Zr12Co15Al32 (space group R-3m, no. 166) was studied in r²SCAN, where its maximum local magnetic moment equals 1.01 μB, its saturation magnetic polarisation Js equals 0.11 T and its absolute DOS spin polarization at EF equals 32 %.
Sn2SbTe (space group R-3m, no. 166) was studied in r2SCAN+rVV10, where its crystallographic density Dx equals 6.53 g/cm^3, its decomposition energy ΔEd (compound minus competing phases) equals 26 meV atom⁻¹, its cohesion energy equals 3.18 eV atom⁻¹ and its DOS at EF equals 0.35 per eV per atom.
Within r²SCAN, Ti2OsPd2 (space group I4/mmm, no. 139) is found to have a volume of 14.9 Å³ per atom.
Within r2SCAN+rVV10, K2PdSb2 (space group Cmcm) is found to have a formation energy from the elements of -0.45 eV atom⁻¹.
Within HSE06, orthorhombic BeSiN2 (space group Pna21, no. 33) is found to have a calculated smallest valence-to-conduction band separation at the same k-point of 6.68 eV.
Tl2ZnGeTe4 (space group I-42m) was studied in HSE06, where its calculated smallest valence-to-conduction band separation at the same k-point equals 0.72 eV and its calculated Eg (with SOC) equals 0.56 eV.
Within r²SCAN, PbGd15O24 (space group R-3, no. 148) (remark: the magnetic order is undecided) is found to have a net magnetic moment μ of 0.00 Bohr magnetons per atom.
Within r2SCAN+rVV10, wurtzite-kesterite Ag2ZnSnS4 is found to have a bulk elastic modulus of 64 GPa.
Rb2CuVSe4 (space group Fddd, no. 70) was studied in r2SCAN+rVV10, where its bulk elastic modulus equals 22 GPa.
Within HSE06, AgPN2 (space group I-42d, no. 122) is found to have a calculated smallest valence-to-conduction band separation at the same k-point of 4.16 eV.
Within r2SCAN+rVV10, RbZr2OTe2 (space group P4/mmm) is found to have a bulk elastic modulus of 50 GPa.
Within GGA-PBEsol, Sc3SbTe (space group Pnma, no. 62) is found to have a volume of 23.4 Å³ per atom.
Within r2SCAN+D4, La5Ge2Se2 (space group P-3m1, no. 164) (remark: the magnetic order is undecided) is found to have a net magnetic moment μ of 0.19 Bohr magnetons per atom.
Al8V7O24(PO4) (space group P1, no. 1) was studied in HSE06, where its volume equals 11.4 Å³ per atom.
Within r²SCAN, PaPd6Bi (space group P4/mmm, no. 123) is found to have a formation energy from the elements of -0.53 eV atom⁻¹.
Within r²SCAN, BiSc3O6 (space group Ia-3) is found to have a net magnetic moment μ of 0.00 Bohr magnetons per atom.